Compound	Space group	System	Method	Remark	Result
Y5Pt3	P63/mcm	r2SCAN structure	hybrid DFT (HSE06)	-	vF (Fermi-surface average) 3.16 ×10⁵ m/s
a-SiOCN (11 at.% H, Si40O40N18C10H14 supercell)	-	reaction Si-O + H2O → Si-OH + H-O of one molecule with one Si-O bond, local environment of one typical 1.63 Å bond: 2 O, 1 N and 1 C around the attacked Si, 2 Si around the departing O, with a 126° bond angle at the latter	PBE0-D3(BJ) on r2SCAN+rVV10 geometries	barely checked against measurements; the glass is a bond-switching model; probably about 0.2 eV too low, to judge by coupled cluster on molecules; the attacked bond doesn't fully break	transition state energy ETS (referenced to the free gas and pristine glass) 1.33 eV; activation barrier ΔE‡ referenced to the molecule's most stable precursor state at the bond 2.07 eV
short-circuited Al(001)/KNbO3(001)/Al(001) capacitor with a tetragonal P4mm film	-	17 cation planes thick, ending in KO, fcc Al strained to fit the film, abrupt single-domain model, planes counted from the interface that the polarization points away from	r2SCAN+rVV10	not checked against measurements; an electrode reconstructed	N(EF) in cation plane 13 0.010 per eV per cation; N(EF) in cation plane 14 0.69 per eV per cation; N(EF) in cation plane 15 0.0084 per eV per cation; N(EF) in cation plane 16 0.57 per eV per cation; N(EF) in cation plane 17 0.013 per eV per cation
C2H5 adsorbed on Mo(321)	-	-	RPBE//rev-vdW-DF2	the same calculation in rev-vdW-DF2 missed its lab check	ΔE_form (ref. CH4(g) and H2(g)) 0.93 eV
Ni filling a single Rh vacancy 0.5 Å beneath the MnP-type RhSi(011) surface with Si termination	-	axes chosen so that b < a < c	r2SCAN+rVV10 on rescaled rev-vdW-DF2 geometries	the same calculation in rev-vdW-DF2 missed its lab check on pure metals	substitution energy relative to bulk Rh and ferromagnetic bulk Ni 0.56 eV; segregation energy relative to the equivalent site 3.3 Å below the surface (negative if this site is favored) -0.15 eV
Si(100)-(2×1), with one Cl on each dimer atom	-	one impact of a neutral 15 eV Ar atom, incident along the normal, aimed at a point 0.1 Å from the highest atom, which is Cl, on a line that passes 0.10 Å from Cl 1.9 Å above the top and 0.67 Å from Si at the top, slab at 0 K	r2SCAN molecular dynamics	not checked against measurements; one trajectory, not a mean	number of unhealed bond breaks in the slab 0.00
amorphous Ga-Zn oxide (Ga:Zn = 5:1)	-	O atom (bonded to 3 Ga; 2.93 Å from the defect) at an O vacancy (charge +2; the missing O was bonded to 3 Ga; nearest metals Ga at 2.3 Å, Ga at 2.3 Å, Ga at 2.6 Å, Ga at 2.8 Å and Ga at 3.5 Å)	DFT (r2SCAN)	not checked against measurements; a learned potential made the glass; without the cell's charged background, about 0.2 eV higher per unit of positive charge; with the core hole its sign may differ	initial-state O 1s core-level shift (CLS) from the mean O binding energy in the defect-free film -0.20 eV; O 1s binding energy shift in the initial-state approximation, relative to the same atom without the defect -0.17 eV
the reaction CuCl* → Cu* + Cl* on Al-terminated θ-CuAl2(001)	-	-	harmonic transition-state theory on RPBE//rev-vdW-DF2	the surface itself rearranges; no saddle, as the path falls straight to the products	log₁₀ of the forward rate constant kf (s⁻¹) at 200 °C 9.5; log₁₀ of the forward rate constant kf (s⁻¹) at 300 °C 10.1; log₁₀ of the forward rate constant kf (s⁻¹) at 400 °C 10.4; common logarithm of the rate constant of the back reaction in s⁻¹ per site, at 300 °C and unit coverages 10.3; log10 of the reaction probability per gas-surface collision at 300 °C 0.0
splitting of chemisorbed SiClN(CH3)2 into adsorbed SiN(CH3)2 and a chlorine adatom on Si-terminated MoSi2(112) with the tetragonal structure	-	-	rev-vdW-DF2	not checked against measurements	reaction energy E_rxn, non-interacting separate adsorbates -0.08 eV
H-decorated B_Si near the (001) Si–SiO2 interface	-	3.7 angstroms inside the silicon from interface 1	DFT (r2SCAN)	one site in one model; one charge is only metastable; the passivant doesn't stay bonded at the defect; its depth differs with its charge; the same calculation in HSE06 missed its lab check	0/-1 trap level above the silicon valence band edge 1.02 eV; -1/-2 trap level above the silicon valence band edge 1.23 eV
cobalt disilicide (CoSi2)	Fm-3m, cubic	sodium diffusion by exchange with a vacancy, on the Si sublattice, in a pair with one Si vacancy	DFT (r2SCAN)	this method missed its lab check	diffusion activation energy at constant vacancy concentration 0.73 eV
HZO (HfZrO4)	Pc, monoclinic	hydrogen at an interstitial site (H_{i}), polar orthorhombic phase, Hf and Zr in alternate (001) planes, charge 0, spin 1/2, about C1 symmetry, nucleus: Zr with 7 O at 2.03 to 2.29 Å, 3.55 Å from the atom with the most spin	hybrid DFT (HSE06)	this charge is never the stable one	Voronoi spin population of the atom 0.008 electrons; Ns↑ − Ns↓ in the atom's PAW sphere 0.003 electrons; d-orbital spin population in the atom's PAW sphere 0.006 electrons
InGaZnO4 in the amorphous phase	-	In atom (bonded to 6 O; 3.27 Å from the defect) at an O vacancy holding two H (charge 0; as two H on metals; the missing O was bonded to 3 In and 1 Zn; nearest metals In at 1.8 Å, Zn at 2.0 Å, In at 2.2 Å, In at 2.6 Å and Ga at 3.5 Å)	DFT (r2SCAN)	such values missed their lab check, which had only other elements; a learned potential made the glass; includes a lasting rearrangement of the glass	¹¹⁵In C_Q -131 MHz; EFG asymmetry parameter η 0.70
an isolated pair of neutral Y and Nb atoms	-	lowest electronic state found, positive if the Nb end is positive	scalar-relativistic r2SCAN	-	dipole moment at a separation of 0.8 Å -0.38 D; dipole moment at a separation of 0.9 Å 0.03 D; dipole moment at a separation of 1 Å -0.08 D; dipole moment at a separation of 1.1 Å -0.02 D; dipole moment at a separation of 1.2 Å 0.01 D; dipole moment at a separation of 1.3 Å 0.03 D
ruthenium aluminide (RuAl)	Pm-3m, cubic	pulled along [111] under a steady isostatic pressure of 4 GPa, otherwise free to deform, stress and strain zeroed after pressurization	DFT (r2SCAN)	run without spin, though a magnetic state lies lower at the highest stress; past the first instability in r2SCAN	[1-10] lateral strain at a longitudinal tensile strain of 30% -7.3 %
5-layer stack of WSe2 in AbA BcB CbC BaB AcA stacking	-	stacking listed bottom to top, anions in uppercase	DFT (LDA)	not checked against measurements; the LDA lacks long-range dispersion	interlayer binding energy Eb per interface 12.69 meV/Å^2
the gas-phase abstraction Ru(C2H5)Cp(CO)2 + NH2 → Ru(C2H4)Cp(CO)2 + NH3	-	-	ωB97X-D3(BJ)	-	Δ‡S at 298 K and 1 bar (doublet PES, referenced to separated reactants) -137.5 J/(mol K); ZPE contribution to ΔH‡ relative to the separated reactants on the doublet surface -3.1 kJ mol⁻¹
appearance of F⁺ from gaseous GeF(OH) under electron impact (co-products: Ge(OH) + 2 e⁻)	-	-	PBE0-D3(BJ)//ωB97X-D3(BJ)	not checked against measurements	thermochemical threshold at 0 K 22.96 eV
initially unpassivated, dimerized diamond (100) in the symmetric (2×1) structure, after adsorbing 23.7 oxygen atoms per nm²	-	1.01 nm² surface cell	r2SCAN+rVV10	a rebuilt layer, which a real surface needn't reach; r2SCAN+rVV10's magnetism here may be an artefact	average Bader charge before modification on lifted surface C bonded to 3 added O -0.04 e; mean net Bader charge after modification, lifted surface C atoms bonded to 3 added O atoms 2.29 e
amorphous 4:1:1 indium-gallium-zinc oxide	-	In atom (with a share of the trapped electrons; neighbours O at 2.18, 2.19, 2.23 and 2.56 Å; nearest metal In at 2.95 Å; 1.73 Å from the defect) at an O vacancy holding one H (charge -1; as H on metal; the missing O was bonded to 2 In and 1 Ga; nearest metals In at 1.7 Å, In at 1.8 Å, In at 2.1 Å, In at 3.0 Å and In at 3.6 Å)	DFT (r2SCAN)	a learned potential made the glass; it may ionize in a larger cell; metals trap two of the electrons, and in HSE06 such forms are almost never as stable as charge +1	gain ΔNs in sphere-integrated s-state occupation, referenced to the same atom in the defect-free system 0.18
hydroxylated monoclinic HfO2(-111), with 2.3 terminal OH and 2.3 bridging OH per nm²	-	etch step *Hf + *OH + HCl(g) → *Hf-Cl + H2O(g) (HCl turning OH into H2O), 1.31 nm² cell	r2SCAN+rVV10	not checked against measurements	binding energy of the reactant on the surface before reaction (negative if bound) -0.61 eV; minimum ΔE_rxn over the sites sampled (separated reactants → separated products) -0.46 eV
gas-phase silyl group transfer between TaCl5 and SiH4 producing Ta(SiH3)Cl4 and HCl	-	-	PW6B95-D3(BJ)//ωB97X-D3(BJ)	not checked against measurements	activation enthalpy at 298 K relative to the separated reactants on the singlet surface 137.6 kJ mol⁻¹
N occupying the oxygen site in a-In2O3	-	O site with original O–In bond lengths of 2.10, 2.18, 2.21 and 2.22 Å, EF at the CBM, referenced to ½N2 and ½O2	HSE06 (relaxed in HSE06)	a learned potential made the glass; not checked against measurements, and a related check on crystals missed; one site in one model	E^f (q = +1) 4.54 eV; E^f (q = 0) 4.69 eV; E^f (q = -1) 4.28 eV
rutile TiO2	-	(100) film at 0% biaxial strain, space group P42/mnm	r2SCAN+rVV10	not checked against measurements	normalised weight w_O at the valence band edge 0.97; Ti weight at the conduction band minimum (CBM) 0.96
gas-phase reaction PH2(vinyl) → PH3 + C2H2	-	-	r2SCAN-D4//PBE0-D3(BJ)	not checked against measurements	enthalpy change of the reaction at 298 K 161.4 kJ mol⁻¹
rhodium (Rh)	Fm-3m, cubic	Sb_Rh at the 60° 1/2⟨110⟩ dislocation, slip vector 1/2⟨110⟩ on (111), line sense along ⟨110⟩, one defect per 8.0 Å of dislocation length	RPBE on PBEsol geometries	the same calculation in r2SCAN missed its lab check in other metals	binding energy to the dislocation (positive = attractive) 0.55 eV
surface dissociation step CH3NHCCH* + * → CH3NCCH* + H* on Al/Co-terminated CoAl(110)	-	-	optB88-vdW//rev-vdW-DF2	the same calculation in rev-vdW-DF2 missed its lab check	energy barrier for the surface reaction from the adsorbed initial state 0.85 eV; transition-state energy relative to the gas-phase reactant -2.33 eV
gaseous Sn(tBu)	-	name: (tert-butyl)tin	ωB97M-V//ωB97X-D3(BJ)	-	tin 5p content of the orbital vacated by vertical electron removal 96 %; r.m.s. radius of the orbital that loses an electron on vertical ionisation 1.9 Å
rutile TiO2 with 1 Be for Ti and 2 Ta for Ti in 16 formula units	-	lowest arrangement found, stress-free, space group Cm	r2SCAN+rVV10	not checked against measurements; the rutile cell is partly reconstructed; the rutile cell can't hold a distortion that may lower it	average distance from Be to its bonded neighbors 1.635 Å; d_min of Be bonds 1.606 Å; effective co-ordination number of beryllium 3.9; maximum displacement of beryllium atoms from their ideal sites 1.61 Å; average distance from Ti to its bonded neighbors 1.950 Å; d_min of Ti bonds 1.810 Å
Hf0.5Zr0.5O2 in space group Pca2₁ (No. 29)	-	(001) epitaxial film, biaxial strain of +1%, alloy modelled by one Hf16Zr16O64 SQS, spatially uniform switching via a tetragonal structure	r2SCAN+rVV10	this method missed its lab check; real films switch at far lower fields	intrinsic coercive field for forward switching, from the steepest slope of the energy path 13.9 MV/cm; intrinsic coercive field for backward switching, from the steepest slope of the energy path 13.8 MV/cm
trigonal Te	P3121	interstitial N, in the growth that favours it most, with chemical potentials relative to the elements of -1.03 eV for N	r2SCAN+rVV10 with HSE06 band edges	an unsure finite-size correction; a lower state may be missing; not checked against measurements	formation energy at the VBM for charge state +1 3.92 eV; formation energy at the VBM for charge state 0 4.05 eV; formation energy at the VBM for charge state -1 4.27 eV; formation energy at the VBM for charge state -2 5.60 eV; formation energy at the VBM for charge state -3 6.17 eV; E_form (EF at midgap) 3.96 eV
the reaction Al(dmap)I2* → Al(dmap)I* + I* on Al/Ni-terminated NiAl(110)	-	dmap: 1-dimethylamino-2-propoxide	harmonic transition-state theory on rev-vdW-DF2	this method missed its lab check on barriers; a bond is so stretched that an adsorbate may be little more than its pieces; the barrier may be far too high, as the path may not begin at the reactant's lowest pose; the path may not begin at the reactant's pose; no saddle was found on the path	log₁₀ of the forward rate constant kf (s⁻¹) at 200 °C 5.5; log₁₀ of the forward rate constant kf (s⁻¹) at 300 °C 6.9; log₁₀ of the forward rate constant kf (s⁻¹) at 400 °C 7.9